Formula	Symmetry	Case	Method	Remark	Result
dissociation of adsorbed Si$_{3}$H$_{8}$ into SiH$_{3}$SiH$_{2}$SiH$_{2}$* and H* on Si-terminated NiSi$_{2}$(111)	-	-	harmonic transition-state theory on r²SCAN+rVV10//rev-vdW-DF2	the same calculation in rev-vdW-DF2 missed its lab check on barriers	log10 of the rate constant of the forward reaction in s⁻¹ at 200 °C 5.2; log10 of the rate constant of the forward reaction in s⁻¹ at 300 °C 6.4; log10 of the rate constant of the forward reaction in s⁻¹ at 400 °C 7.3; log10 k$_{b}$ (s⁻¹ per site, unit coverages) at 300 °C -1.2; log10 of the reactive uptake coefficient per gas-surface collision at T = 300 °C -6.0
one N atom replacing one O atom in amorphous In-Ga-Zn oxide (In:Ga:Zn atomic ratio 1:1:2)	-	at an O site originally bonded to Ga at 1.90 Å, Zn at 2.08 Å, In at 2.09 Å, Zn at 2.25 Å	DD-PBE0	a learned potential made the glass; not checked against measurements, and a related check on crystals missed; one site in one model	(1+/1-) defect level below the bottom of the conduction band 1.93 eV; (1+/1-) defect level above the top of the valence band 1.53 eV
YNiGe	Pnma, No. 62	r2SCAN structure, axes b < a < c	DFT (r2SCAN)	-	resistivity–mean free path product for transport along a, constant-λ approximation 19.9 ×10⁻¹⁶ Ω m²; ρλ along the b axis at constant λ 11.0 ×10⁻¹⁶ Ω m²; product of bulk resistivity and electron mean free path for current along c, with constant mean free path 22.0 ×10⁻¹⁶ Ω m²; ρλ product (constant mean free path, from the direction-averaged conductivity) 16.1 ×10⁻¹⁶ Ω m²
amorphous In-Ga-Zn oxide (In:Ga:Zn = 4:2:3)	-	O atom (bonded to 3 In; 3.43 Å from the defect) at interstitial H (charge +1; as a hydroxyl; nearest metals Zn at 2.4 Å, In at 2.4 Å, In at 2.7 Å, In at 2.8 Å and In at 3.0 Å)	DFT (r2SCAN)	such values missed their lab check; a learned potential made the glass	C_Q(¹⁷O) 4.81 MHz; asymmetry parameter η of the electric field gradient tensor 0.33
a-HfO$_{2}$	-	reaction Hf-O + HCl → Hf-Cl + H-O of one molecule with one Hf-O bond, at one 1.92 Å bond picked for a low transition state and for a low product, with the attacked Hf bonded to 7 O, and the leaving O to 2 Hf at an angle of 113° to the bond	PBE0-D3(BJ) on r²SCAN+rVV10 geometries	the same calculation in r2SCAN+rVV10 missed its lab check on reaction energies; a learned potential made the glass; other bonds change too; the search is unsure in glasses with a metal; the molecule falls apart with no barrier; the attacked bond doesn't fully break	E(product) − E(empty glass) − E(free molecule) -0.74 eV
gas-phase DEA reaction CoClBr + e⁻ → CoCl⁻ + Br	-	-	ωB97M-V//ωB97X-D3(BJ)	not checked against measurements	thermodynamic threshold energy at 0 K 2.15 eV
methylated amorphous SiO2 (a model of SiOCH), with 2.8 Si-CH3 and 1.4 OH per nm²	-	reaction O-[C3H9Si]* + RuCpEt(CO)2 → O-Ru(C5H5)(CO)2* + [C3H9Si]Et (RuCpEt(CO)2 = dicarbonyl(cyclopentadienyl)(ethyl)ruthenium) at a full inhibitor layer of (dimethylamino)trimethylsilane (bound by SiMe3(NMe2) + H* → SiC3H9* + C2H7N; 0.7 per nm²), 1.45 nm² cell, gas at 10 Pa	transition-state theory on optB88-vdW//r²SCAN+rVV10	not checked against measurements; a higher saddle may lie on the way; a spectator ligand has slipped on or left its metal; one patch of a glass that a learned potential made; the slab may have a lower form; with estimated vibrations	log10 of the first-order rate constant for reaction of the adsorbed species, in s⁻¹, at 250 °C -21.9
bare ruthenium(0001)	-	bis(ethylcyclopentadienyl)ruthenium adsorbed on a full inhibitor layer of methanesulfonic acid (bound by MeSO3H → CH3SO3* + ½ H2; 5.7 per nm²), 1.57 nm² cell	r²SCAN+rVV10	the reference layer relaxed to a lower form	shortest distance from the molecule's H to an inhibitor's O 2.32 Å; precursor Ru height above the top non-hydrogen atom of the undisturbed layer 1.8 Å; q$_{Bader}$ of the adsorbed molecule 0.04 e
amorphous indium gallium oxide with an atomic In:Ga ratio of 1:1	-	O atom (neighbours Ga at 1.81 Å (which has 4 O), Ga at 1.83 Å (4 O), In at 2.19 Å (6 O); 1.63 Å from the defect) at an O vacancy (charge +2; the missing O was bonded to 1 In and 3 Ga; nearest metals In at 2.0 Å, Ga at 2.3 Å, Ga at 2.5 Å, Ga at 2.6 Å and Ga at 2.9 Å)	HSE06 ΔSCF on r²SCAN geometries	not checked against measurements; a learned potential made the glass; without the cell's charged background, about 0.2 eV higher per unit of positive charge	oxygen 1s core-level binding energy minus its mean value in the film without defects 0.46 eV
amorphous indium gallium oxide with an atomic In:Ga ratio of 2:1	-	In atom (bonded to 5 O; 3.13 Å from the defect) at interstitial H (charge +1; as a hydroxyl; nearest metals Ga at 2.3 Å, Ga at 2.5 Å, In at 2.7 Å, In at 3.1 Å and In at 3.3 Å)	DFT (r2SCAN)	such values missed their lab check, which had only other elements; a learned potential made the glass; includes a lasting rearrangement of the glass	¹¹⁵In C_Q 135 MHz; asymmetry parameter η of the electric field gradient tensor 0.51
argutite (GeO$_{2}$)	-	substitutional manganese impurity at the germanium site, in its lowest form at each charge	DFT (r2SCAN)	not checked against measurements	(0/1-) defect level above the top of the valence band 2.21 eV; pressure derivative of the (0/-1) level position above the valence-band maximum 37 meV/GPa; pressure coefficient of the (0/-1) transition level relative to the conduction band, as depth below the CBM 14 meV/GPa
sinoite (Si$_{2}$N$_{2}$O)	-	vacancy on the nitrogen sublattice, net spin 0 μB at charge -1 and 1 μB at charge -2	hybrid DFT (HSE06)	such values missed their lab check	E$_{rel}$ (q = -1, from the q = -2 geometry) 0.98 eV; Huang–Rhys factor on the q = -1 potential energy surface, starting from the q = -2 structure 16; effective phonon energy at charge -1, -1/-2 configuration coordinate 50 meV; E$_{rel}$ (q = -2, from the q = -1 geometry) 0.91 eV; Huang–Rhys factor on the q = -2 potential energy surface, starting from the q = -1 structure 15; effective phonon energy at charge -2, -1/-2 configuration coordinate 49 meV
4H-SiC	-	vacancy on the carbon sublattice adjacent to a substitutional arsenic impurity at the silicon site, 4H polytype, charge 0, spin 1/2, on the hexagonal site of Si and the quasi-cubic site of C, about Cs symmetry, nucleus: C with 4 Si at 1.88 to 1.89 Å, 1.88 Å from the atom with the most spin	r²SCAN on HSE06 geometries	in a test radical the isotropic part was over 25% off the all-electron value	A$_{iso}$(¹³C) 36.8 MHz; dipolar part of the ¹³C hyperfine interaction, (A∥ − A$_{iso}$)/2 3.97 MHz
ordered InAs$_{0.25}$P$_{0.75}$	P-43m, No. 215	carbon interstitial, an ordered alloy, with the pure elements as reservoirs	hybrid DFT (HSE06)	a lower state may be missing; not checked against measurements	formation energy with the Fermi level at midgap 4.55 eV; lowest-formation-energy charge state at midgap 0.00 e; defect formation energy of the +2 charge state for E$_{F}$ at the valence band edge 3.74 eV; defect formation energy of the +1 charge state for E$_{F}$ at the valence band edge 4.00 eV; defect formation energy of the 0 charge state for E$_{F}$ at the valence band edge 4.55 eV
a-In–Ga–Zn–O with cation ratio In:Ga:Zn = 3:1:2	-	O atom (bonded to 2 In, 1 Ga and 1 Zn at 1.85 to 2.37 Å), defect-free, quenched sample 5	LAK on r²SCAN geometries	such values missed their lab check; a learned potential made the glass	C_Q(¹⁷O) -3.36 MHz
gas-phase reaction Cu(acac)2 + H2 → CuH(acac) + Hacac	-	acac: acetylacetonato	ωB97M-V//PBE0-D3(BJ)	not checked against measurements	enthalpy change of the reaction at 298 K 136.2 kJ/mol; G(products) − G(reactants) at 298 K and 1 bar 111 kJ/mol; G(products) − G(reactants) at 500 K and 1 bar 92 kJ/mol; G(products) − G(reactants) at 700 K and 1 bar 74 kJ/mol